DFT results

According to r²SCAN+rVV10, H2 adsorbed on methylated amorphous SiO2 (a model of SiOCH), with 2.8 Si-CH3 and 1.4 OH per nm², carrying the product of O-H* + CoCp2 → O-Co(C5H5)* + CpH (1.45 nm² cell) (remark: one patch of a glass that a learned potential made; the precursor's own reaction is doubtful; the slab may have a lower form) has a minimum H(molecule)–Co(surface) distance of 1.57 angstrom, a (d_ads − d_gas)/d_gas for the molecule's most stretched H-H bond of 17 % and a net Bader charge of the adsorbed molecule of -0.03 e. According to r²SCAN+rVV10, H2 adsorbed on wurtzite CoO(0001) with 5.7 bridging OH per nm² (a model of cobalt's native oxide), carrying the product of Mo(CO)6 → Mo(CO)5* + CO (1.40 nm² supercell) has a minimum H(molecule)–Co(surface) distance of 2.86 angstrom and a net Bader charge of the adsorbed molecule of -0.01 e.